matlockite-type neodymium oxychloride
functional: LDA
density: 6.20 g/cm³